Cu2GeMnS2Te2 [C2]; r2SCAN shifted to the HSE06 gap; calculated absorption onset relative to the band gap 0.03 eV; direct optical absorption onset E_onset at 10 μm⁻¹ 1.72 eV; coefficient of direct absorption for 589 nm light 18 per μm; ideal solar cell efficiency η (thickness L = 0.5 μm, direct absorption) 32.1 %
CaIrO8Ti2 [Cmmm]; r2SCAN shifted to the HSE06 gap; calculated absorption onset relative to the band gap 0.21 eV; direct optical absorption onset E_onset at 10 μm⁻¹ 1.43 eV; coefficient of direct absorption for 589 nm light 42 per μm; ideal solar cell efficiency η (thickness L = 0.5 μm, direct absorption) 27.6 %
O7ReSm3 [Amm2]; r2SCAN shifted to the HSE06 gap (remark: 4f levels left out); calculated absorption onset relative to the band gap 0.15 eV; direct optical absorption onset E_onset at 10 μm⁻¹ 2.91 eV; coefficient of direct absorption for 589 nm light 4.4 per μm; ideal solar cell efficiency η (thickness L = 0.5 μm, direct absorption) 16.5 %
Ca2H8U [Immm]; r2SCAN shifted to the HSE06 gap; calculated absorption onset relative to the band gap 0.11 eV; direct optical absorption onset E_onset at 10 μm⁻¹ 3.92 eV; coefficient of direct absorption for 589 nm light 0.00 per μm; ideal solar cell efficiency η (thickness L = 0.5 μm, direct absorption) 11.0 %
Cs3Na(O2)4 [I-42m]; r2SCAN shifted to the HSE06 gap; calculated absorption onset relative to the band gap 0.04 eV; direct optical absorption onset E_onset at 10 μm⁻¹ 7.13 eV; coefficient of direct absorption for 589 nm light 0.00 per μm; ideal solar cell efficiency η (thickness L = 0.5 μm, direct absorption) 7.9 %
FeGeS [P21/c]; r2SCAN shifted to the HSE06 gap; calculated absorption onset relative to the band gap 0.10 eV; direct optical absorption onset E_onset at 10 μm⁻¹ 1.79 eV; coefficient of direct absorption for 589 nm light 22 per μm; ideal solar cell efficiency η (thickness L = 0.5 μm, direct absorption) 29.0 %
BaLiP [P-6m2]; r2SCAN+rVV10 shifted to the HSE06 gap; calculated absorption onset relative to the band gap 0.02 eV; direct optical absorption onset E_onset at 10 μm⁻¹ 2.29 eV; coefficient of direct absorption for 589 nm light 4.4 per μm; ideal solar cell efficiency η (thickness L = 0.5 μm, direct absorption) 32.2 %
ordered Ge0.4375Si0.5625 [P1]; r2SCAN shifted to the HSE06 gap; calculated absorption onset relative to the band gap 1.30 eV; direct optical absorption onset E_onset at 10 μm⁻¹ 2.71 eV; coefficient of direct absorption for 589 nm light 0.42 per μm; ideal solar cell efficiency η (thickness L = 0.5 μm, direct absorption) 8.3 %
F6Fr2W [I4/mmm]; r2SCAN+U shifted to the HSE06 gap; calculated absorption onset relative to the band gap 4.41 eV; direct optical absorption onset E_onset at 10 μm⁻¹ 6.58 eV; coefficient of direct absorption for 589 nm light 0.00 per μm; ideal solar cell efficiency η (thickness L = 0.5 μm, direct absorption) 0.0 %
C18H12Br2N2Pd [P-1]; r2SCAN+rVV10 shifted to the HSE06 gap; calculated absorption onset relative to the band gap 0.02 eV; direct optical absorption onset E_onset at 10 μm⁻¹ 2.91 eV; coefficient of direct absorption for 589 nm light 0.00 per μm; ideal solar cell efficiency η (thickness L = 0.5 μm, direct absorption) 11.3 %
Co2F9K3Tl [P-3m1]; r2SCAN+U shifted to the HSE06 gap; calculated absorption onset relative to the band gap 0.34 eV; direct optical absorption onset E_onset at 10 μm⁻¹ 2.95 eV; coefficient of direct absorption for 589 nm light 0.54 per μm; ideal solar cell efficiency η (thickness L = 0.5 μm, direct absorption) 17.1 %
BiSe6Tl3Y2 [C2/m]; r2SCAN+rVV10 shifted to the HSE06 gap; calculated absorption onset relative to the band gap 1.02 eV; direct optical absorption onset E_onset at 10 μm⁻¹ 2.55 eV; coefficient of direct absorption for 589 nm light 0.50 per μm; ideal solar cell efficiency η (thickness L = 0.5 μm, direct absorption) 8.9 %
post-perovskite CaO3Ru; r2SCAN shifted to the HSE06 gap; calculated absorption onset relative to the band gap 0.06 eV; direct optical absorption onset E_onset at 10 μm⁻¹ 1.87 eV; coefficient of direct absorption for 589 nm light 15 per μm; ideal solar cell efficiency η (thickness L = 0.5 μm, direct absorption) 25.2 %
Cl8Fe2V [C2/m]; r2SCAN+U+rVV10 shifted to the HSE06 gap; calculated absorption onset relative to the band gap 0.27 eV; direct optical absorption onset E_onset at 10 μm⁻¹ 2.21 eV; coefficient of direct absorption for 589 nm light 0.014 per μm; ideal solar cell efficiency η (thickness L = 0.5 μm, direct absorption) 13.6 %
BaInP [P3m1]; r2SCAN+rVV10 shifted to the HSE06 gap; calculated absorption onset relative to the band gap 0.10 eV; direct optical absorption onset E_onset at 10 μm⁻¹ 1.52 eV; coefficient of direct absorption for 589 nm light 37 per μm; ideal solar cell efficiency η (thickness L = 0.5 μm, direct absorption) 22.5 %
CaCl8Co2K [P-1]; r2SCAN+U+rVV10 shifted to the HSE06 gap; calculated absorption onset relative to the band gap 0.04 eV; direct optical absorption onset E_onset at 10 μm⁻¹ 0.47 eV; coefficient of direct absorption for 589 nm light 5.0 per μm; ideal solar cell efficiency η (thickness L = 0.5 μm, direct absorption) 7.9 %